{"compound": "La3InB", "space_group": "Pm-3m", "system": "on the lattice of La3InC", "method": "GGA-PBE", "Poisson's ratio (Hill average)": 0.298, "longitudinal speed of sound in a polycrystal [km/s]": 3.730, "transverse speed of sound in a polycrystal [km/s]": 2.000, "elastic Debye temperature [K]": 216.8}
{"compound": "TiSiO4", "space_group": "F-43m", "method": "GGA-PBEsol", "Poisson's ratio (Hill average)": 0.398, "longitudinal speed of sound in a polycrystal [km/s]": 8.932, "transverse speed of sound in a polycrystal [km/s]": 3.684, "elastic Debye temperature [K]": 452.8}